Calculated properties

Sc2MgGa2 (P4/mbm, no. 127) by r²SCAN, from the Fermi surface -> mean intraband plasma frequency 3.43 eV